Simulation summary

At the r2SCAN on r2SCAN+rVV10 geometries level, a Hf atom (in a molecule with no bond to the surface; bonded to 4 O) of intact adsorbed Hf(OtBu)4 on (0001) surface of β-Si<sub>3</sub>N<sub>4</sub> with NH<sub>2</sub> and NH coverages of 6.0 and 6.0 nm⁻² (coverage = 0.67/nm2) shows a Bader atomic charge q(Hf) in the electronic ground state of 2.53 e, a Bader charge of Hf with the core hole (hole charge included) of 2.67 e and a Bader electron gain ΔN of the adsorbate in response to core ionization (overestimates the transferred charge) of 0.05.
At the r2SCAN on r2SCAN+rVV10 geometries level, a surface Hf atom (bonded to 6 O, and to F of the adsorbate; 1.5 Å below the adsorbate-free surface's top heavy atom) beside reacted SF4 (split into F3S (on O) and F (on Hf)) on hydroxylated (-111) face of monoclinic-phase HfO<sub>2</sub> bearing 2.3 terminal and 2.3 bridging OH groups per square nanometer (coverage = 0.76/nm2) (remark: other products may be lower) shows a Bader atomic charge q(Hf) in the electronic ground state of 2.69 e and a Bader charge of Hf with the core hole (hole charge included) of 2.85 e.